Calculated properties

formula & space group & system & functional & remark & surface energy [J/m2] \\
\hline
AlB2-type tantalum diboride(11-20) surface & - & 9.3 Å film & DFT-PBEsol & - & 2.67 \\
ordered Hg0.6Zn0.4Te(100) surface & C2, no. 5 & 15.0 Å film & SevenNet-l3i5 (machine-learned potential) & - & 0.34 \\
HfPd4In3(100) surface & I4/mmm, no. 139 & 11.6 Å film & SevenNet-0 (machine-learned potential) & - & 0.80 \\
magnesium dicarbide (MgC2) & P4_2/mnm, no. 136 & (110) slab, 11.1 Å film & r2SCAN+rVV10 & - & 0.92 \\
Y3Ag2In(110) surface & P4/mmm, no. 123 & 7.6 Å film & DFT-PBEsol & - & 1.11 \\
MnFePtNi3 & P4mm & (110) surface, 7.4 Å film & SOGGA & doubtful: it includes the strain energy of another functional's geometry & 2.40 \\
Mg2RuH6(111) surface & Fm-3m, no. 225 & 11.4 Å film & SCAN & doubtful: it includes the strain energy of another functional's geometry & 0.55 \\
CaAlSi(100) surface & I4_1md, no. 109 & 6.3 Å film & BEEF-vdW & doubtful: it includes the strain energy of another functional's geometry & 0.99 \\
Hg3S2Se(11-20) surface & P3m1, no. 156 & 6.3 Å film & WC & doubtful: it includes the strain energy of another functional's geometry & 0.34 \\
protactinium(IV) chloride (PaCl4) & I4_1/amd, no. 141 & (001) slab, 7.5 Å film & DFT-PBEsol & - & 0.12 \\
TiSnS4 & P21/c & (001) surface, 12.2 Å film & DFT-HSE06 & doubtful: it includes the strain energy of another functional's geometry & -0.49 \\
rock-salt argentous fluoride(001) surface & Fm-3m, no. 225 & 7.3 Å film & DFT-PBEsol & - & 0.30 \\
Mg2YAg(110) surface & F-43m, no. 216 & 9.9 Å film & DFT-PBEsol & - & 0.97 \\
SrMgAg5(100) surface & I-4m2, no. 119 & 3.6 Å film & DFT-HSE06 & doubtful: it includes the strain energy of another functional's geometry & 0.82 \\
Sc4ZrZn(110) surface & P4/mmm, no. 123 & 4.5 Å film & DFT-PBEsol & - & 1.26 \\
Sc5CoNi4(110) surface & P4/mmm, no. 123 & 8.8 Å film & MACE-MPA-0 (machine-learned potential) & - & 1.22 \\
Ba2HfO4(001) surface & I4/mmm, no. 139 & 6.7 Å film & DFT (LDA) & doubtful: it includes the strain energy of another functional's geometry & 0.80 \\
ordered Ba0.5Ca0.5F(11-20) surface & R-3m, no. 166 & 10.9 Å film & HSEsol & doubtful: it includes the strain energy of another functional's geometry & 0.44 \\
SrMg5Pd2(010) surface & Immm, no. 71 & 12.2 Å film & SevenNet-0 (machine-learned potential) & - & 0.53 \\
SrMg2As2(10-11) surface & P-3m1, no. 164 & 16.9 Å film & DFT-HSE06 & - & 0.52 \\
ordered In0.5Ga0.25Al0.25Te(100) surface & I-42m, no. 121 & 16.6 Å film & HISS & doubtful: it includes the strain energy of another functional's geometry & 0.15 \\
Pb5CdS6(010) surface & C2/m, no. 12 & 6.2 Å film & DFT-PBEsol & - & 0.60 \\
Rb2TaCl6(111) surface & Fm-3m, no. 225 & 23.0 Å film & DFT (LDA) & doubtful: it includes the strain energy of another functional's geometry & 0.19 \\
Mg2C3 & Pnnm & (100) surface, 13.2 Å film & DFT (LDA) & doubtful: it includes the strain energy of another functional's geometry & 1.57 \\
Sr2PdGa3(11-20) surface & P-6m2, no. 187 & 8.7 Å film & DFT-PBEsol & - & 0.97 \\
vanadium(IV) oxide (VO2) & Cmcm, no. 63 & (110) slab, 14.0 Å film & DFT-HSE06 & doubtful: it includes the strain energy of another functional's geometry & 1.15 \\
CaAg2S2(11-20) surface & P-3m1, no. 164 & 10.3 Å film & HISS & doubtful: it includes the strain energy of another functional's geometry & 0.66 \\
HgSbAs & P3m1 & (11-20) surface, 15.8 Å film & BEEF-vdW & doubtful: it includes the strain energy of another functional's geometry & 0.22 \\
Ba4SbBiO(100) surface & I4mm, no. 107 & 13.0 Å film & DFT-PBEsol & - & 0.61 \\
Pd6Ge2As(10-10) surface & P-62m, no. 189 & 11.9 Å film & rev-vdW-DF2 & doubtful: it includes the strain energy of another functional's geometry & 1.48 \\
PbSnS2(010) surface & C2/m, no. 12 & 8.2 Å film & DFT-PBEsol & doubtful: the cells may differ in a second way, such as a distortion that only some of them made, so their differences needn't come from the stated change & 0.29 \\
IrZnGa & P-62m & (10-10) surface, 20.5 Å film & PET-OMAD-S (machine-learned potential) & - & 1.54 \\